Simulation summary

Calculations on In5 Y4 Zr1 (space group P4/mmm) with r2SCAN yield a formation energy of -0.6 eV per atom.
Calculations on Rb5GaAs2 (space group R-3m) with r2SCAN+rVV10 yield a reflectance (450 nm) of 22 %, a reflectance (550 nm) of 10 %, a reflectance (633 nm) of 5 % and a reflectance (650 nm) of 4 %.
With HSE06, we obtain for Mn3 O8 Sn1 (space group R-3m) a sizes of the largest moments within atomic spheres (Mn) of 2.70 μB.
Calculations on As2 Sc1 Ti1 (space group R-3m) with r2SCAN yield an electrons per atom (filled shells, Sc 3d) of 1.9, a band centre from the Fermi level (filled shells, Sc 3d) of -3.02 eV, an electrons per atom (filled shells, Ti 3d) of 2.8, a band centre from the Fermi level (filled shells, Ti 3d) of -2.60 eV, an electrons per atom (filled shells, As 4s) of 1.6 and a band centre from the Fermi level (filled shells, As 4s) of -11.48 eV.
Calculations on Ca1 Mg14 Ti1 (space group P-6m2) with r2SCAN yield a mean Bader charge (Ca) of 1.14 e and a mean Bader charge (Mg) of 0.24 e.
Calculations on Be1 Ca1 F1 Na1 O6 Si2 (space group P2_12_12_1) with r2SCAN yield an electron mass (along a) of 0.49 m_e, an electron mass (along b) of 0.50 m_e and an electron mass (along c) of 0.54 m_e.
Calculations on Bi1 Hg1 Sb1 (space group C2/m) with r2SCAN+rVV10 yield an absorption of a small sphere in water (400 to 700 nm) of 11 μm²/μm³ and an absorption of a small sphere in water (700 to 1350 nm) of 1.1 μm²/μm³.
Calculations on Cu2 Si2 Th1 (space group I4/mmm) with r2SCAN yield a quadrupole coupling size (Cu) of 9.39 MHz, a highest NQR line (Cu) of 4.70 MHz, a field gradient Vzz (Si) of 2.81 ×10²¹ V/m² and a field gradient's asymmetry (Si) of 0.00.
With r2SCAN, we obtain for C1 Ge2 La2 Ru2 (space group C2/m) a shear modulus of 47.3 GPa, a Young's modulus of 122 GPa, a Poisson ratio of 0.29, a density of 7.64 g/cm³, a hydrostatic bulk modulus of 95.3 GPa and a universal anisotropy index of 1.5.
Calculations on Pd2Pt7CuSb2 (space group Cmmm) with r2SCAN yield a states at Fermi level with spin-orbit coupling of 0.58 per eV per atom.
With r2SCAN, we obtain for Ac1 Ga1 I1 O6 (space group P312) a magnetisation of 0.087 T and a spin polarisation at Fermi level of 57 %.
Calculations on CoNi3Ge4 (space group Pm) with r2SCAN yield a reflectance (450 nm) of 47 %, a reflectance (550 nm) of 52 %, a reflectance (633 nm) of 54 % and a reflectance (650 nm) of 54 %.
With r2SCAN, we obtain for Ag3 Pt4 (space group Cm) a plasma frequency of 3.11 eV, a rms Fermi velocity of 2.78 ×10⁵ m/s, a resistivity times mean free path of 16.6 ×10⁻¹⁶ Ω m², a lowest plasma frequency of 2.96 eV, a highest plasma frequency of 3.20 eV and a resistivity times mean free path along best axis of 14.6 ×10⁻¹⁶ Ω m².
With r2SCAN, we obtain for TaRhPd (space group Cmcm) a mean Bader basin volume (Ta) of 12.9 Å³, a mean Bader basin volume (Rh) of 17.2 Å³ and a mean Bader basin volume (Pd) of 16.1 Å³.
Calculations on α-VO(TeO3) (space group P2_1/c) with r2SCAN+U shifted to the HSE06 gap yield a refractive index at 589 nm (at 31° from a) of 2.28, a refractive index at 589 nm (along b) of 2.32 and a refractive index at 589 nm (at 15° from c) of 2.42.
With r2SCAN+rVV10 shifted to the HSE06 gap, we obtain for Ba1 La1 S6 Sb2 (space group P2_1/c) a calculated onset above band gap of 0.63 eV, an onset of direct absorption at 10 per μm of 2.95 eV, a direct absorption at 589 nm of 0.00 per μm and an efficiency of an ideal solar cell 0.5 μm thick by direct absorption of 10.1 %.
Calculations on Ba2TiVS6 (space group P-3m1) with HSE06 yield a calculated band gap of 1.0 eV.
Calculations on TiAu4Al (space group Cmmm) with r2SCAN yield a calculated band gap with spin-orbit coupling of 0.00 eV.
With r2SCAN+rVV10, we obtain for ZnAu2(CN)8·8H2O (space group P-1) an energy above hull of 298 meV/atom, a cohesive energy of 4.32 eV/atom, a density of 2.65 g/cm³ and a formation energy with spin-orbit coupling of -0.378 eV/atom.
With r2SCAN, we obtain for Al2 Mg2 Pd3 (space group R-3m) a field gradient Vzz (Mg) of 1.60 ×10²¹ V/m², a field gradient's asymmetry (Mg) of 0.00, a quadrupole coupling size (Mg) of 7.69 MHz, a highest NQR line (Mg) of 2.31 MHz, a field gradient Vzz (Al) of -2.98 ×10²¹ V/m² and a field gradient's asymmetry (Al) of 0.00.
Calculations on Cl6 In1 K1 Rb2 (space group P2_1/c) with r2SCAN+rVV10 yield an electrons per atom (filled shells, Rb 4p) of 6.0, a band centre from the valence band top (filled shells, Rb 4p) of -8.19 eV, an electrons per atom (filled shells, K 3p) of 6.0, a band centre from the valence band top (filled shells, K 3p) of -10.92 eV, an electrons per atom (filled shells, In 5s) of 0.8 and a band centre from the valence band top (filled shells, In 5s) of -5.59 eV.
Calculations on C3 Si2 Ti5 (space group R-3m) with r2SCAN yield a states at the Fermi level per eV per atom of its element (Ti 3d) of 0.45, a states at the Fermi level per eV per atom of its element (Si 3p) of 0.14 and a states at the Fermi level per eV per atom of its element (C 2p) of 0.035.
Calculations on Mn1 Pd9 Ta2 (space group P4/mmm) with r2SCAN yield a formation energy of -0.5 eV per atom.
Calculations on La2CeYN4 (space group P2/m) with r2SCAN yield a resistivity times mean free path along worst axis of 25.5 ×10⁻¹⁶ Ω m².